formula  space group  theory  result  measured
Nb7Au  P4/mmm  PBEsol  softest optical mode frequency at q = 0 (negative if unstable) 94.75 1/cm  -
ZrPtCoZn  I-4m2  HSE06  softest optical mode frequency at q = 0 (negative if unstable) 134.5 1/cm  -
Mg2ZnSSe2  Imm2  MACE-MPA-0 (machine-learned potential)  softest optical mode frequency at q = 0 (negative if unstable) 71.79 1/cm  -
LiF  P63/mmc  r2SCAN+D3(BJ)-ATM  softest optical mode frequency at q = 0 (negative if unstable) 250.0 1/cm; ε∞ (isotropic average) 1.867; static refractive index n(0) averaged over directions 1.366; birefringence Δn (ne − no) 0.004  LiF (Fm-3m): electronic permittivity 1.93 (low temperature), refractive index 1.392 (at 632.8 nm)